First-principles data

With r2SCAN meta-GGA, we obtain for ZrY5N4 (C2/m) a product of λ and the phonons' mean square energy in r2SCAN, with any correction for spin-orbit coupling of 384 meV² and a logarithmic mean energy of the phonons that couple in r2SCAN, with any correction for spin-orbit coupling of 27.6 meV.
Calculations on delafossite AgLuO2 (R-3m) with r2SCAN meta-GGA yield a volume of 15.6 Å³/atom.